Calculated properties

* monoclinic CaCdF$_{2}$Cl$_{2}$ (P2/m): DFT (LDA) (remark: doubtful) hole mass (harmonic mean over directions) 1.643 m_e
* orthorhombic Cs$_{2}$NaInBr$_{3}$Cl$_{3}$ (Fmm2): DFT (LDA) (remark: doubtful) hole mass (harmonic mean over directions) 1.149 m_e
* rhombohedral Ag$_{6}$As$_{2}$O$_{6}$SeS (R3): TASK hole mass (harmonic mean over directions) 0.830 m_e
* AgIn2AlF6 (Fm-3m): rMS-RPBEl (remark: doubtful) hole mass (harmonic mean over directions) 6.912 m_e
* Ge4S2SeTe (P4mm): DFT (r2SCAN) hole mass (harmonic mean over directions) 0.110 m_e
* tetragonal NaBeAs (P4/nmm): LDA+SOC hole mass (harmonic mean over directions) 0.250 m_e
* tetragonal HfPbSi$_{2}$O$_{8}$ (I$\bar{4}$m2): DFT-PBEsol hole mass (harmonic mean over directions) 2.419 m_e, shear modulus (Hill average) 83.37 GPa, Young's modulus (Hill average) 218.1 GPa, elastic constant C11 341.4 GPa, elastic constant C12 50.34 GPa
* SrAgTeCl (P4/nmm): DFT-PBEsol hole mass (harmonic mean over directions) 0.467 m_e, shear modulus (Hill average) 11.02 GPa, Young's modulus (Hill average) 30.32 GPa, elastic constant C11 77.41 GPa, elastic constant C12 25.56 GPa